Simulation summary

amorphous LaAlO3, one Ne atom, at one cell's lowest site, centred 2.56 Å from the nearest atom of the undisturbed glass, closest contact Ne to O 2.64 Å
functional: PBE0-D3(BJ) on r²SCAN+rVV10 geometries
remark: not checked against measurements; a learned potential made the glass
solution energy (relative to the free gas, negative if bound): 0.44 eV

wurtzite AlN (P63mc), Ge on Al's site next to O on N's site, charge +1, spin 1/2, about Cs symmetry, nucleus: Al with 4 N at 1.87 to 1.90 Å, 3.09 Å from the atom with the most spin, mean of 2 alike
functional: DD-PBE0 on HSE06 geometries
remark: this charge is never the stable one; the sign means little, as η is near 1
²⁷Al C<sub>Q</sub>: -3.06 MHz

diamond cubic elemental silicon (Fd-3m), chlorine–carbon complex (Cl<sub>i</sub>–C<sub>Si</sub>), net spin 0 μB at charge +1 and 1 μB at charge 0
functional: r2SCAN meta-GGA
remark: such barriers missed their lab check, and real ones can be far lower
classical barrier for hole capture at charge state 0 (configuration-coordinate diagram): 0.38 eV

gas-phase reaction Co(OAc)<sub>3</sub>⁻ → Co(OAc)<sub>2</sub> + OAc⁻
functional: ωB97M-V//ωB97X-D3(BJ)
remark: not checked against measurements
D(0 K): 2.19 eV